DFT results

With ωB97M-V without VV10//ωB97X-D3(BJ), we obtain for gaseous Mn(NH2)(CO)3 (name: amidotricarbonylmanganese) (remark: not checked against measurements) a mean static electronic polarizability of 12.8 Å³. Calculations on gaseous SbCl3(OMe2) (name: trichloro(dimethyl ether)antimony) with ωB97M-V without VV10//ωB97X-D3(BJ) (remark: not checked against measurements) yield a mean static electronic polarizability of 17.4 Å³. With ωB97M-V without VV10//ωB97X-D3(BJ), we obtain for gaseous InCl2(hfac) (name: dichloro(hexafluoroacetylacetonato)indium) (remark: not checked against measurements) a mean static electronic polarizability of 19.8 Å³.